DFT results

[HSE06 on r²SCAN geometries] non-crystalline In-Zn oxide of metal composition In:Zn = 1:1, O atom (bonded to 4 Zn; 2.44 Å from the defect) at interstitial H (charge -1; as a hydroxyl; nearest metals Zn at 2.4 Å, Zn at 2.6 Å, Zn at 2.7 Å, Zn at 2.7 Å and Zn at 2.9 Å) (remark: such values missed their lab check; a learned potential made the glass; it may ionize in a larger cell; metals trap two of the electrons, and in HSE06 such forms are almost never as stable as charge +1; includes a lasting rearrangement of the glass): ¹⁷O quadrupole coupling constant (C_Q) = 2.13 MHz
[RPBE//r²SCAN+rVV10] β-Si3N4(0001) with 6.0 NH2 and 6.0 NH per nm², reaction N-H* + N-Hf(NH2)3* → (N)2Hf(NH2)2* + NH3 (condensation; following N-H* + HfCl4 → N-HfCl3* + HCl and then N-HfCl3* + NH3 → N-HfCl2(NH2)* + HCl and then N-HfCl2(NH2)* + NH3 → N-HfCl(NH2)2* + HCl and then N-HfCl(NH2)2* + NH3 → N-Hf(NH2)3* + HCl; the grafted Hf is bonded to one N and two NH2 of the surface), 1.50 nm² cell (remark: not checked against measurements): forward activation energy = 0.28 eV, reverse activation barrier measured from the adsorbed final state = 0.73 eV, Ea,overall incl. desorption (largest energy increase from any state to a later one) = 0.28 eV
[RPBE-D3//r²SCAN+rVV10] AlCl₃ adsorbed on the clean MgO(100) surface, non-dissociative adsorption, θ = 0.71 nm⁻² (remark: not checked against measurements; counts from the monomer, though the vapour can be largely dimers): electronic adsorption energy ΔE_ads, exothermic negative = -2.73 eV
[rev-vdW-DF2 + harmonic transition-state theory] outward migration of hydrogen at the Al/Sc-terminated (111) surface of Al₃Sc, the most weakly bound atom of an adsorbed layer of 10.3 H atoms/nm² (9 per cell), with the others left on the surface, from its most stable site 2.15 to 4.3 Å deep to that up to 2.15 Å deep, no tunneling (remark: not checked against measurements): lg(k/s⁻¹) at 200 °C = 12.5, lg(k/s⁻¹) at 300 °C = 12.7, lg(k/s⁻¹) at 400 °C = 12.7
[HSE06 on r²SCAN geometries] amorphous InGaZnO₄ quenched at 270 K/ps, O atom (neighbours Ga at 1.82 Å (which has 4 O), Zn at 1.88 Å (4 O), Zn at 2.14 Å (4 O), In at 2.26 Å (5 O); 2.81 Å from the defect) at an O vacancy holding two H (charge 0; as two H on metals; the missing O was bonded to 2 In and 1 Ga; nearest metals Ga at 1.8 Å, In at 2.3 Å, Zn at 2.8 Å, In at 2.9 Å and Zn at 3.5 Å) (remark: such values missed their lab check; a learned potential made the glass; includes a lasting rearrangement of the glass; the sign means little, as η is near 1): ¹⁷O quadrupole coupling constant (C_Q) = -2.92 MHz, EFG asymmetry parameter η = 0.99
[RPBE + transition-state theory with r²SCAN vibrations] NbSi₂ (P6₂22), vacant Si site (remark: the same calculation in r2SCAN missed its lab check on diffusion in compounds): lg D of the migrating defect in the [001] direction (c axis), D in cm² s⁻¹, 300 °C = -8.8
[harmonic transition-state theory on RPBE//rev-vdW-DF2] dissociation of adsorbed SiHBr into SiBr* and H* on Si-terminated TaSi₂(101̄2): base-10 logarithm of the per-site reverse rate constant in s⁻¹ at 300 °C and unit coverages = 10.9
[r²SCAN ΔSCF] amorphous In-Zn oxide (In:Zn = 1:3), Zn atom (neighbours O at 1.93, 1.95 and 2.07 Å; H at 1.77 Å; nearest metal Zn at 2.96 Å; 1.77 Å from the defect) at an O vacancy holding one H (charge +1; as H on metal; the missing O was bonded to 3 In and 1 Zn; nearest metals Zn at 2.0 Å, In at 2.1 Å, In at 2.2 Å, In at 2.7 Å and Zn at 2.8 Å) (remark: not checked against measurements; a learned potential made the glass; without the cell's charged background, about 0.2 eV higher per unit of positive charge): Zn 2p chemical shift in binding energy, referenced to the average of all Zn sites in the defect-free film = 0.20 eV
[r²SCAN] Si (Fd3̄m), interstitial titanium atom at a 30° Shockley partial dislocation, Burgers vector 1/6⟨112⟩, line along ⟨110⟩, glide plane (111), core structure: glide set, with its core atoms paired along the line, one defect per 15.4 Å of line: nearest-neighbour distance of Ti in the bulk, charge state +1 = 2.47 angstrom, net charge on the titanium atom from Löwdin population analysis, for the bulk defect with total charge +1 = 0.51 e, m_Hirshfeld(Ti) in the bulk, q = +1 = 1.41 μB
[HSE06] ferroelectric orthorhombic HfO₂, substitutional Au impurity at the Hf site: shortest Au–O bond length, q = -2 = 2.07 angstrom, off-center displacement of Au (charge state -2) = 0.26 angstrom, shortest Au–O bond length, q = -3 = 2.07 angstrom, off-center displacement of Au (charge state -3) = 1.02 angstrom
[B2GP-PLYP-D3(BJ)//ωB97X-D3(BJ)] gas-phase electron-impact dissociative ionization MnO₂ + e⁻ → O⁺ + MnO + 2e⁻ (remark: not checked against measurements; spin-contaminated): thermochemical threshold at 0 K = 17.95 eV
[CCSD(T)//ωB97X-D3(BJ)] dipolar dissociation (DD) channel e⁻ + RuOCl → Cl⁻ + [RuO]⁺ + e⁻ (gas phase) (remark: not checked against measurements; some of this molecule's thresholds have a large triples correction; a ground state's spin is unsure; spin-contaminated): thermochemical threshold at 0 K = 8.62 eV
[HSE06//r²SCAN+rVV10] 4H-SiC(0001), with one H on each top Si atom, after adsorbing 4.1 H per nm², removal of one surface atom as CH4(g), lateral cell area of 0.98 nm² (remark: not checked against measurements; a rebuilt layer, which a real surface needn't reach; an upper bound; on the hexagonally stacked one of this polytype's two terraces): energy required for removal at the least strongly held site found, any ligands being taken from the surface = 1.67 eV
[r²SCAN] non-crystalline Ga-Zn oxide of metal composition Ga:Zn = 1:1, O atom (bonded to 2 Ga and 2 Zn; to 2 Ga and 1 Zn without the defect; 2.44 Å from the defect) at an O vacancy holding two H (charge 0; as two H on metals; the missing O was bonded to 2 Ga and 1 Zn; nearest metals Ga at 1.8 Å, Zn at 1.9 Å, Ga at 2.2 Å, Zn at 3.2 Å and Ga at 3.2 Å) (remark: such values missed their lab check; a learned potential made the glass): ¹⁷O quadrupole coupling constant (C_Q) = 2.10 MHz, EFG asymmetry parameter η = 0.13
[HSE06] missing O atom with N added, near the boundary of amorphous Al₂O₃ on amorphous InGaZnO₄, 2.4 Å into the a-InGaZnO₄ from interface 1 (remark: one site in one model; the glass itself may hold the carrier; a nearby site is lower; a lower state of another sort isn't counted; includes a wider rearrangement of the stack; its depth differs with its charge; this method missed its lab check): +3/+2 trap level above the valence band edge of amorphous InGaZnO₄ = 1.69 eV
[LAK ΔSCF on r²SCAN geometries] a-InGaZnO (In:Ga:Zn = 4:2:3), O atom (neighbours Ga at 1.82 Å (which has 4 O), Zn at 1.99 Å (5 O), In at 2.08 Å (6 O); 3.38 Å from the defect) at an O vacancy (charge 0; the missing O was bonded to 1 In and 2 Ga; nearest metals Ga at 1.5 Å, In at 1.7 Å, Ga at 2.9 Å, In at 3.0 Å and Zn at 3.2 Å) (remark: not checked against measurements; a learned potential made the glass): O 1s chemical shift in binding energy, referenced to the average of all O sites in the defect-free film = -0.24 eV